Computed values

Formula & Case & Functional & Remark & Result \\
\hline
amorphous ternary oxide containing gallium and zinc in a mole ratio of 1 to 1 & Zn atom (bonded to 3 O and 1 H; to 3 O without the defect; 1.64 Å from the defect) at interstitial H (charge -1; as H on metal; nearest metals Zn at 1.6 Å, Zn at 1.6 Å, Ga at 2.7 Å, Ga at 3.0 Å and Ga at 3.4 Å) & LAK on r²SCAN geometries & such values missed their lab check; a learned potential made the glass; usually not the lowest form at this charge; includes a lasting rearrangement of the glass & ⁶⁷Zn quadrupolar coupling constant C_Q -23.6 MHz \\
HfO$_{2}$ (polar orthorhombic, Pca2_1) with Mg on 3.12% of cation sites and O-site vacancies of which 1.56% of O sites are compensating and 3.12% uncompensated & stress-free, one quasi-random Hf31MgO61 cell & PBEsol & not checked against measurements & a-axis lattice constant 5.219 angstrom; lattice constant b 5.010 angstrom; c-axis lattice constant 5.038 angstrom \\
SiFCH$_{3}$ on Si-terminated ZrSi$_{2}$(021) (cell axes c < a < b) & - & optB88-vdW//rev-vdW-DF2 & the same calculation in rev-vdW-DF2 missed its lab check & formation energy (gas-phase reference states: CH$_{4}$, SiH$_{4}$, HF, H$_{2}$) -1.77 eV \\
amorphous In-Zn oxide (In:Zn = 1:2) & In atom (with a share of the trapped electrons; neighbours O at 2.14, 2.22, 2.24 and 2.46 Å; nearest metal Zn at 2.69 Å; 2.37 Å from the defect) at an O vacancy (charge 0; the missing O was bonded to 1 In and 3 Zn; nearest metals Zn at 1.7 Å, In at 2.4 Å, Zn at 2.4 Å, Zn at 2.7 Å and Zn at 3.0 Å) & LAK ΔSCF on r²SCAN geometries & not checked against measurements; a learned potential made the glass & XPS chemical shift ΔE$_{b}$ of the In 3d level relative to its mean in the defect-free film 0.04 eV \\